Calculated properties

With PBEsol, we obtain for a (010)-oriented SnInAg surface (Amm2) (thickness t = 3.5 Å) a calculated band-gap energy of 0.00 eV.